compound	system	method	remark	log10 of the uptake rate on Mo(110) over that on H-terminated SiC (150 °C)	log10 of the uptake rate on Mo(110) over that on H-terminated SiC (250 °C)	log10 of the uptake rate on Mo(110) over that on H-terminated SiC (350 °C)
bare Mo(110) versus 4H-SiC(0001), with one H on each top Si atom	initial uptake of Mo(CO)6 with no inhibitor, precursor at 10 Pa	transition-state theory on r2SCAN+rVV10 (no better than guessing on published processes)	this method missed its lab check on sticking probabilities; first steps on ideal surfaces, not a film's selectivity; this approach missed its lab check on selectivity; uptake on H-terminated SiC may be too low; uptake on Mo(110) may be too high	19.1	16.0	13.8